r2SCAN predicts that GdPt6Si3 (P63/m) has an enthalpy of formation of -0.90 eV/atom.
Experimentally, VO(OH) (montroseite, Pnma) has a density of 4 g/cm³. r2SCAN predicts that VO(OH) (Pmn21) has a D_calc of 4.27 g cm⁻³, an energy above the convex hull of competing phases of 12 meV/atom and a cohesive energy of 5.23 eV/atom.